Computed values

We ran vdW-DF on orthorhombic O6 Sn1 Sr2 Zr1 (No. 38) and found that its effective mass of electrons is 0.31 m_e. We ran DFT-PBE on orthorhombic Na2 O3 Pt1 (No. 70) (biaxially strained by -1% in the (001) plane) (remark: doubtful) and found that its effective mass of electrons is 1.76 m_e. When LiCd5O3F5 (R3m) (-0.5% biaxial strain in the (0001) plane) is calculated with DFT-PBEsol, the effective mass of electrons is 0.25 m_e. We ran DFT (LDA) on monoclinic nickel diphosphide (+1.6% equibiaxial strain in (100), other strain components zero) (remark: doubtful: the k-points may have missed a band edge, or a crossing of bands) and found that its effective mass of electrons is 0.86 m_e. When monoclinic HfCl4 (hafnium tetrachloride) (No. 13) (under uniaxial strain of +1% in the [001] direction) is calculated with PBE+D3(BJ) (remark: doubtful), the effective mass of electrons is 2.72 m_e. When orthorhombic Al1 B3 N4 (No. 44) (at 4.5 GPa) is calculated with PBE+D3 (remark: doubtful), the effective mass of electrons is 0.76 m_e. When rhombohedral Ca2 I1 P1 (No. 166) (uniaxial strain ∥ [11-20]: +2.4%, transverse dimensions constant) is calculated with DFT-PBE (remark: doubtful), the effective mass of electrons is 0.50 m_e. When monoclinic ordered GeS0.5Se0.25Te0.25 (No. 8) is calculated with DFT-r2SCAN, the effective mass of electrons is 0.24 m_e. We ran LAK on tetragonal NaLaTi2O6 (sodium lanthanum titanate) (No. 123) (in the unit cell of NaLaZr2O6) and found that its effective mass of electrons is 0.83 m_e. When K2AgBi (Cmcm) (-1.5% uniaxial strain along [100]) is calculated with DFT-PBE, the effective mass of electrons is 0.16 m_e. When NaCdBO3 (C2/c) (on the lattice of NaMgBO3) is calculated with LAK, the effective mass of electrons is 0.46 m_e. We ran DFT-PBEsol on SnGe3O8 (Immm) (+1.6% uniaxial strain along [010], other dimensions held) and found that its effective mass of electrons is 0.20 m_e. We ran DFT-PBE on monoclinic Bi1 Cl8 Nb1 (No. 12) (remark: doubtful) and found that its effective mass of electrons is 0.70 m_e. When InGa7Se8 (P3m1) is calculated with PBE+D3(BJ), the effective mass of electrons is 0.10 m_e. We ran DFT-PBE on tetragonal Ba2 Nb1 O6 Sc1 (No. 123) and found that its effective mass of electrons is 0.46 m_e. When InAl3O6 (Cm) (-1.5% biaxial strain in the (100) plane) is calculated with DFT-PBEsol, the effective mass of electrons is 0.34 m_e.